First-principles data

compound, system, method, remark, result
"aqueous cleavage of the Si-O bond of Si(OH)-O at a corner of the cage Si4O6, whose other corners bear H (a cluster model of SiO2) by water", "in neat water with 3 additional explicit waters, associative route", ωB97M-V/SMD//B3LYP-D4, "this method missed its lab check; in ωB97M-V/SMD it lies below a neighboring minimum, so is no barrier from that side", ΔG(separated reactants → TS2) at 25 °C (H transfer) 41.2 kJ/mol
aqueous cleavage of the Si-O bond of SiF2-O in the ring SiF2O(SiH2O)4 (a cluster model of SiO2) by water, "in neat water with 3 additional explicit waters, associative route", r²SCAN-D4/SMD//B3LYP-D4, "this method missed its lab check; in ωB97M-V/SMD it lies below a neighboring minimum, so is no barrier from that side", "ΔG(separated reactants → TS2) at 25 °C (H transfer) 6.8 kJ/mol; G_rel of the 3rd TS (H transfer, T = 25 °C, zero at separated reactants) 28.9 kJ/mol; relative Gibbs energy of TS4 (Si-O bond breaking, 25 °C, separated reactants set to zero) 38.6 kJ/mol"
breaking of the Si-O bond of Si(OH)₂-O by HF under aqueous conditions in strained SiO₂ modeled as the cyclic cluster Si(OH)₂O(SiH₂O), "1 M etchant, 3 more waters treated explicitly, associative channel", ωB97M-V/SMD//B3LYP-D4, "this method missed its lab check; in ωB97M-V/SMD it lies below a neighboring minimum, so is no barrier from that side", "ΔG(TS2, Si–O cleavage + H transfer) vs. separated reactants at 25 °C -26.4 kJ/mol"
wet chemical oxidation of the Ge-Si bond in SiGe (cluster model GeH(GeH₃)₂-SiH₃) by HO₂⁻ in water, "3 extra explicit H2O, [etchant] = 1 M, multistep oxidation pathway", ωB97M-V/C-PCM//B3LYP-D4, this method missed its lab check; the vibrations don't confirm a saddle, Gibbs free energy change ΔG on going from the separated reactants to the second TS (Ge–Si scission) at 25 °C 19.8 kJ/mol
hydrolytic cleavage of the Si–N bond of Si(OH)₂-NH in the cyclic silicon nitride cluster Si(OH)₂NH(SiH₂NH)₃ by aqueous acid (H₃O⁺), "1 M etchant, 3 more waters treated explicitly, associative channel", PBE0-D3(BJ)/SMD//B3LYP-D4, "this method missed its lab check; in ωB97M-V/SMD it lies below a neighboring minimum, so is no barrier from that side", "ΔG(separated reactants → TS2) at 25 °C (H transfer) 34.5 kJ/mol; TS3 free energy vs. free reactants (Si-N bond rupture, 25 °C) 43.0 kJ/mol"
water attack on the SiN_x model cluster Si(OH)₃-NH₂ in the aqueous phase with rupture of the Si–N bond, "in neat water with 4 additional explicit waters, associative route", ωB97M-V/SMD//B3LYP-D4, "this method missed its lab check; in ωB97M-V/SMD it lies below a neighboring minimum, so is no barrier from that side", Gibbs energy ΔG at 25 °C of transition state 2 (2 hydrogen transfers) referenced to infinitely separated reactants 47.0 kJ/mol
"aqueous oxidation of the Si-H bond of SiH-H on an edge of a ten-atom cage cut from silicon and capped with H, as on a (100) face (a cluster model of silicon) by HO2⁻", "3 extra explicit H2O, [etchant] = 1 M, multistep oxidation pathway", ωB97M-V/SMD//B3LYP-D4, "this method missed its lab check; probably too high, as this functional overestimates saddles with a long O-O bond", "Gibbs free energy of TS2 (H–O formation, Si–H and O–O cleavage, H transfer) relative to the separated reactants at 25 °C 77.1 kJ/mol"
Y–O bond cleavage in the yttrium silicate cluster model Y(OH)₂(H₂O)–OSi(OH)₃ by HF with H₃O⁺ in aqueous solution, "extra explicit H2O: 3, etchant: 1 mol/L, preassociated, pathway: metal binds incoming ligand first", PBE0-D3(BJ)/SMD//B3LYP-D4, "this method missed its lab check; in ωB97M-V/SMD it lies below a neighboring minimum, so is no barrier from that side; includes the metal's uptake of water; the metal may hold too few waters; forms with a further bridge, which can be much lower, were left out", "Gibbs energy ΔG at 25 °C of transition state 2 (2 hydrogen transfers) referenced to infinitely separated reactants -131.7 kJ/mol; TS3 free energy vs. free reactants (Y-O bond rupture, 25 °C) -116.5 kJ/mol"
aqueous cleavage of the Ti-N bond of Ti(NH2)3-NHTi(NH2)3 (a cluster model of a nitrogen-rich nitride of Ti) by F⁻, "3 extra explicit H2O, [etchant] = 1 M, incoming ligand coordinates to the metal first", ωB97M-V/SMD//B3LYP-D4, "this method missed its lab check; no saddle was found, so a constrained structure stands in for it; includes the metal's uptake of water; the metal may hold too few waters; forms with a further bridge, which can be much lower, were left out", Gibbs free energy change ΔG on going from the separated reactants to the second TS (Ti–N scission) at 25 °C -265.4 kJ/mol
"aqueous reaction Si(OH)₃-NHSiF₃ + HF + H₃O⁺ (Si–N cleavage, silicon nitride cluster model)", "3 additional explicit water molecules, 1 M preassociated etchant, associative pathway", LC-ωPBE-D3(BJ)/SMD//B3LYP-D4, "this method missed its lab check; in ωB97M-V/SMD it lies below a neighboring minimum, so is no barrier from that side", ΔG(separated reactants → TS2) at 25 °C (H transfer) 33.5 kJ/mol
oxidation of the Ge–H bond in the SiGe cluster model Ge(SiH₃)₂F–H by H₂O₂ in aqueous solution, "3 extra explicit H2O, [etchant] = 1 M, multistep oxidation pathway", ωB97M-V/SMD//B3LYP-D4, "this method missed its lab check; probably too high, as this functional overestimates saddles with a long O-O bond", "Gibbs energy of the second transition state relative to the separated reactants (Ge-O forms, H-O forms, Ge-H breaks and O-O breaks, 25 °C) 141.3 kJ/mol"
"SiH₃-SiH₃/HF₂⁻ etch reaction (silicon cluster model, Si-Si bond breaking, aqueous)", "1 M etchant, 3 more waters treated explicitly, associative channel", DLPNO-CCSD(T)/CBS//B3LYP-D4 plus ωB97M-V/SMD solvation, "this method missed its lab check; no saddle was found, so a constrained structure stands in for it; in ωB97M-V/SMD it lies below a neighboring minimum, so is no barrier from that side", "ΔG‡ of TS2 (Si–Si scission, 25 °C) measured from the separated reactants 96.8 kJ/mol"
Si–O bond breaking mediated by two HF in the SiO₂ model compound Si(OSiH₃)₂(OH)-OSiH₃ in water, "3 additional explicit water molecules, 1 M preassociated etchant, associative pathway", r²SCAN-D4/SMD//B3LYP-D4, "this method missed its lab check; in ωB97M-V/SMD it lies below a neighboring minimum, so is no barrier from that side", "ΔG(separated reactants → TS2) at 25 °C (H transfer) 42.8 kJ/mol; TS3 free energy vs. free reactants (Si-O bond rupture, 25 °C) 45.4 kJ/mol"
the aqueous cleavage of the Si-O bond of SiF3-OSiF3 (a cluster model of SiO2) by water, "3 further explicit waters, in pure water, associative path", PBE0-D3(BJ)/SMD//B3LYP-D4, "this method missed its lab check; in ωB97M-V/SMD it lies below a neighboring minimum, so is no barrier from that side", ΔG(separated reactants → TS2) at 25 °C (H transfer) -10.7 kJ/mol
cleavage of the Si–N bond of the silicon nitride cluster model Si(NH₂)F₂-N(SiH₃)₂ by H₃PO₄ in aqueous solution, "1 M etchant, 3 more waters treated explicitly, associative channel", LC-ωPBE-D3(BJ)/SMD//B3LYP-D4, "this method missed its lab check; in ωB97M-V/SMD it lies below a neighboring minimum, so is no barrier from that side", Gibbs energy ΔG at 25 °C of transition state 2 (2 hydrogen transfers) referenced to infinitely separated reactants 18.3 kJ/mol
the aqueous cleavage of the Si-N bond of Si(NHSiH3)2(OH)-NHSiH3 (a cluster model of silicon nitride) by water (helped by HF), "3 further explicit waters, etchant at 1 mol/L, associative path", ωB97M-V/SMD//B3LYP-D4, "this method missed its lab check; in ωB97M-V/SMD it lies below a neighboring minimum, so is no barrier from that side", "ΔG(TS2, Si–N cleavage + H transfer) vs. separated reactants at 25 °C 41.2 kJ/mol"
aqueous cleavage of the Si-H bond of Si(SiH3)3-H (a cluster model of silicon) by OH⁻ with N(CH3)4⁺, "3 additional explicit water molecules, 1 M preassociated etchant, associative pathway", LC-ωPBE-D3(BJ)/SMD//B3LYP-D4, "this method missed its lab check; in ωB97M-V/SMD it lies below a neighboring minimum, so is no barrier from that side", Gibbs free energy change ΔG on going from the separated reactants to the second TS (Si–H scission) at 25 °C 78.7 kJ/mol
Sc–O bond cleavage in ScF₂(H₂O)-OSc(OH)₂(H₂O) (a cluster model of Sc₂O₃) by HF in aqueous solution, "3 extra explicit H2O, [etchant] = 1 M, incoming ligand coordinates to the metal first", PBE0-D3(BJ)/SMD//B3LYP-D4, "this method missed its lab check; in ωB97M-V/SMD it lies below a neighboring minimum, so is no barrier from that side; includes the metal's uptake of water; the metal may hold too few waters; forms with a further bridge, which can be much lower, were left out", Gibbs free energy change ΔG on going from the separated reactants to the second TS (Sc–O scission) at 25 °C -61.9 kJ/mol
"aqueous reaction SiF₃-NHSiH₃ + F⁻ (Si–N cleavage, SiN_x cluster model)", "no further explicit waters, etchant at 1 mol/L, associative path", DLPNO-CCSD(T)/CBS//B3LYP-D4 plus ωB97M-V/SMD solvation, "this method missed its lab check; no saddle was found, so a constrained structure stands in for it; with so few waters the separated reactants lie too high, so the etchant seems too reactive", Gibbs free energy change ΔG on going from the separated reactants to the second TS (Si–N scission) at 25 °C 94.1 kJ/mol
"reaction Si(OH)₃-OAl(OH)₂(H₂O) + H2O assisted by H₃PO₄ (aqueous Si–O cleavage, Al silicate cluster model)", "1 M etchant, 3 more waters treated explicitly, associative channel", LC-ωPBE-D3(BJ)/SMD//B3LYP-D4, "this method missed its lab check; in ωB97M-V/SMD it lies below a neighboring minimum, so is no barrier from that side; includes the metal's uptake of water; the metal may hold too few waters; forms with a further bridge, which can be much lower, were left out", ΔG(separated reactants → TS2) at 25 °C (H transfer) 44.1 kJ/mol
H₃O⁺-mediated Si–C bond hydrolysis in Si(OSiH₃)₂(OH)–CH₃ (low-k SiCOH cluster model) in aqueous solution, "1 M etchant, +3 explicit H2O, dissociative route", LC-ωPBE-D3(BJ)/SMD//B3LYP-D4, "this method missed its lab check; in ωB97M-V/SMD it lies below a neighboring minimum, so is no barrier from that side; probably too high, as the hydronium must stay beside the bond", "Gibbs energy of the second transition state relative to the separated reactants (Si-C forms and H transfer, 25 °C) 190.2 kJ/mol"
the aqueous cleavage of the Si-O bond of Si(OH)2F-OSiH3 (a cluster model of SiO2) by water (helped by H2PO4⁻), "3 further explicit waters, etchant at 1 mol/L, associative path", r²SCAN-D4/SMD//B3LYP-D4, "this method missed its lab check; in ωB97M-V/SMD it lies below a neighboring minimum, so is no barrier from that side", ΔG(separated reactants → TS2) at 25 °C (H transfer) 19.7 kJ/mol
cleavage of the Ge–H bond in the GeH(SiH₃)F–H cluster model of SiGe by OH⁻ in aqueous solution, "1 M etchant, 3 more waters treated explicitly, associative channel", DLPNO-CCSD(T)/CBS//B3LYP-D4 plus ωB97M-V/SMD solvation, "this method missed its lab check; no saddle was found, so a constrained structure stands in for it; in ωB97M-V/SMD it lies below a neighboring minimum, so is no barrier from that side", Gibbs free energy change ΔG on going from the separated reactants to the second TS (Ge–H scission) at 25 °C 96.5 kJ/mol
the aqueous oxidation of the Ge-Ge bond of GeF3-GeH3 (a cluster model of germanium) by peracetic acid, "3 further explicit waters, etchant at 1 mol/L, multistep oxidation", ωB97M-V/C-PCM//B3LYP-D4, "this method missed its lab check; in ωB97M-V/SMD it lies below a neighboring minimum, so is no barrier from that side", ΔG(separated reactants → TS2) at 25 °C (H transfer) 15.1 kJ/mol
"rupture of the Si–O bond of Si(SiH₃)₃-OH, a molecular model of silicon, by HF in aqueous medium", "1 M etchant, 3 more waters treated explicitly, associative channel", ωB97M-V/C-PCM//B3LYP-D4, "this method missed its lab check; in ωB97M-V/SMD it lies below a neighboring minimum, so is no barrier from that side", Gibbs free energy of TS2 (Si–O bond cleavage with 2 H transfers) relative to the separated reactants at 25 °C 72.5 kJ/mol
splitting of the Ge-H bond of the SiGe model compound Ge(SiH₃)(OH)₂-H by the F⁻ anion in water, "1 M etchant, 3 more waters treated explicitly, associative channel", ωB97M-V/SMD//B3LYP-D4, "this method missed its lab check; no saddle was found, so a constrained structure stands in for it; in ωB97M-V/SMD it lies below a neighboring minimum, so is no barrier from that side", Gibbs free energy change ΔG on going from the separated reactants to the second TS (Ge–H scission) at 25 °C 127.4 kJ/mol
Ge–O bond cleavage in GeCl(OH)₂-OGeH₃ (a cluster model of GeO₂) by HCl in aqueous solution, "3 additional explicit water molecules, 1 M preassociated etchant, associative pathway", ωB97M-V/C-PCM//B3LYP-D4, "this method missed its lab check; in ωB97M-V/SMD it lies below a neighboring minimum, so is no barrier from that side", ΔG(separated reactants → TS2) at 25 °C (H transfer) 15.9 kJ/mol
aqueous cleavage of the P-O bond of PO(OH)2-OPO(OH)2 (a cluster model of phosphosilicate glass) by HF with H3O⁺, "3 additional explicit water molecules, 1 M preassociated etchant, associative pathway", ωB97M-V/SMD//B3LYP-D4, "this method missed its lab check; in ωB97M-V/SMD it lies below a neighboring minimum, so is no barrier from that side", ΔG(separated reactants → TS2) at 25 °C (H transfer) 36.9 kJ/mol
the aqueous cleavage of the Si-O bond of Si(OSi(OH)3)2(OH)-OSi(OH)3 (a cluster model of SiO2) by HF, "3 further explicit waters, etchant at 1 mol/L, associative path", ωB97M-V/C-PCM//B3LYP-D4, "this method missed its lab check; in ωB97M-V/SMD it lies below a neighboring minimum, so is no barrier from that side", "ΔG(TS2, Si–O cleavage + H transfer) vs. separated reactants at 25 °C 54.2 kJ/mol"
aqueous cleavage of the Si-O bond of SiH2(SiH3)-OH (a cluster model of silicon) by HF with H3O⁺, "3 additional explicit water molecules, 1 M preassociated etchant, associative pathway", LC-ωPBE-D3(BJ)/SMD//B3LYP-D4, "this method missed its lab check; no saddle was found, so a constrained structure stands in for it", Gibbs free energy change ΔG on going from the separated reactants to the second TS (Si–O scission) at 25 °C 17.6 kJ/mol
H₃O⁺-promoted hydrolysis of the Si–N bond of the Si3N4 model cluster Si(OH)₃-NH₂ in water, "1 M etchant, 3 more waters treated explicitly, associative channel", ωB97M-V/SMD//B3LYP-D4, "this method missed its lab check; in ωB97M-V/SMD it lies below a neighboring minimum, so is no barrier from that side", ΔG(separated reactants → TS2) at 25 °C (H transfer) -3.0 kJ/mol
the aqueous cleavage of the Si-Si bond of Si(SiH3)(OH)2-SiH3 (a cluster model of silicon) by OH⁻ with N(CH3)4⁺, "3 further explicit waters, etchant at 1 mol/L, its parts already together, associative path", r²SCAN-D4/SMD//B3LYP-D4, "this method missed its lab check; in ωB97M-V/SMD it lies below a neighboring minimum, so is no barrier from that side", "ΔG‡ of TS2 (Si–Si scission, 25 °C) measured from the separated reactants 4.4 kJ/mol"